MgV2O6 [C2]
functional: r²SCAN+rVV10
incompressibility: 12 GPa